Calculated properties

r2SCAN run on Sn-doped 3C-SiC (F-43m) with 6.25% of the Si sites substituted (3.0×10²¹ cm⁻³), neutral dopants in a periodic supercell, lattice constants fixed at the undoped r2SCAN values, -43m site symmetry (remark: not checked against measurements) finished: average distance from Sn to its nearest neighbors = 2.083 angstrom, deviation of the tin position from the ideal site = 0.00 angstrom, mean bond distance between the atom to be replaced and its first neighbours in the perfect host crystal = 1.887 angstrom
r2SCAN run on ZnO:Sn (P6_3mc, N_Sn = 8.8×10²⁰ cm⁻³, substitutional on 2.08% of the Zn sublattice), neutral dopants in a periodic supercell, lattice constants fixed at the undoped r2SCAN values, 3m site symmetry (remark: not checked against measurements) finished: average distance from Sn to its nearest neighbors = 2.133 angstrom, min. NN distance of Sn = 2.118 angstrom, longest Sn nearest-neighbor bond length = 2.177 angstrom, deviation of the tin position from the ideal site = 0.07 angstrom, mean bond distance between the atom to be replaced and its first neighbours in the perfect host crystal = 1.973 angstrom